Computed values

r2SCAN meta-GGA run on Sc2Ir4ZnAl (P4/mmm) finished: formation energy = -0.9 eV/atom